First-principles data

When an ordered monolayer of the phosphonic acid C6H2F5O3P (R-PO(OH)2 → RPO3H* + ½ H2, R = pentafluorophenyl) on Ir(111) (clean surface) (Γ = 3.93 molecules nm⁻², 2/cell) is calculated with rev-vdW-DF2 (remark: this kind of calculation missed its lab check; such changes were mostly too negative), the work function shift ΔΦ on coating is -0.83 eV.
We ran PBEsol on HSE06 geometries on the tantalum-yttrium pair (TaHf–YHf) in ordered Hf0.5Zr0.5O2 [#7] (polar orthorhombic phase, Hf and Zr in alternate (001) planes, charge +1, spin 1/2, about C1 symmetry, nucleus: Hf with 7 O at 2.09 to 2.28 Å, 2.12 Å from the atom with the most spin) (remark: a lower, rearranged state exists; the isotropic part lacks core polarization) and found that its A_iso(¹⁷⁷Hf) is -13.4 MHz and its ¹⁷⁷Hf anisotropic hyperfine parameter b (A∥ = a + 2b) is -0.34 MHz.